Simulation summary

Zr3O in P6322
functional: DFT (LDA)
DOS within ~0.2 eV of EF: 0.735 states/eV per atom

NiAs-type MoN in P63/mmc, biaxial ε∥ = +2.25%, (0001) plane
functional: WC
DOS within ~0.2 eV of EF: 0.467 states/eV per atom
average electron speed at the Fermi level: 6.751 10⁵ m/s

niobium vanadium arsenide Nb3V3As2 in R32, uniaxial [11-20] strain of +1.6%
functional: DFT-r2SCAN
remark: doubtful
DOS within ~0.2 eV of EF: 0.498 states/eV per atom

vanadium rhenium sulfide VReS4 in P-6m2, lattice parameters set to MoReS4 values
functional: r²SCAN+rVV10
DOS within ~0.2 eV of EF: 0.537 states/eV per atom
spin polarization P close to the Fermi level: 4.45 %
largest on-site spin moment: 0.842 μ_B

VSn2 in P6422
functional: r²SCAN+rVV10
DOS within ~0.2 eV of EF: 0.242 states/eV per atom
spin polarization P close to the Fermi level: -82.97 %
largest on-site spin moment: 1.154 μ_B

VTaO4 in Cmmm
functional: BLYP
DOS within ~0.2 eV of EF: 0.504 states/eV per atom
spin polarization P close to the Fermi level: 94.04 %
largest on-site spin moment: 1.743 μ_B

Ti-Nb compound Ti9Nb in P-6m2, uniaxial [0001] strain of +1.5%
functional: DFT-r2SCAN
DOS within ~0.2 eV of EF: 1.083 states/eV per atom
E(ε) − E(0): 1.729 meV/atom
uniaxial stress σ (positive in tension): 2.329 GPa

Nb3B4 in Immm, -3% biaxial strain in the (001) plane
functional: PW91
DOS within ~0.2 eV of EF: 0.291 states/eV per atom

NaLiMo2O4 in C2/m, -1.6% biaxial strain in the (100) plane
functional: DFT-PBEsol
remark: doubtful
DOS within ~0.2 eV of EF: 0.107 states/eV per atom

scandium aluminum phosphide Sc2AlP3 in P-6m2, lattice parameters set to Sc2AlAs3 values
functional: rSCAN
DOS within ~0.2 eV of EF: 0.157 states/eV per atom

hafnium nitride HfN in P63/mmc
functional: DFT-PBEsol
remark: doubtful: the k-mesh, or the interpolation on it, may be too coarse
DOS within ~0.2 eV of EF: 0.267 states/eV per atom
average electron speed at the Fermi level: 6.514 10⁵ m/s

lanthanum titanium silicide LaTiSi2 in Pmn21, (001) in-plane biaxial strain of +1%, no out-of-plane cell relaxation
functional: DFT-PBE
DOS within ~0.2 eV of EF: 0.711 states/eV per atom
E(ε) − E(0): 2.701 meV/atom
average in-plane normal stress (+ tensile, − compressive): 2.271 GPa

TiAgGa2 in Fm-3m
functional: AM05
DOS within ~0.2 eV of EF: 0.923 states/eV per atom
average electron speed at the Fermi level: 2.873 10⁵ m/s
spin polarization P close to the Fermi level: 29.17 %
largest on-site spin moment: 0.370 μ_B

Ta-Nb-Mo compound TaNbMo in P3m1, lattice parameters set to TaWMo values
functional: WC+SOC
DOS within ~0.2 eV of EF: 0.891 states/eV per atom
average electron speed at the Fermi level: 4.880 10⁵ m/s

V-Mo-Zn compound VMoZn6 in P4/mmm
functional: DFT-PBE
DOS within ~0.2 eV of EF: 0.310 states/eV per atom

α-Zr in P63/mmc
functional: DFT-r2SCAN
DOS within ~0.2 eV of EF: 0.838 states/eV per atom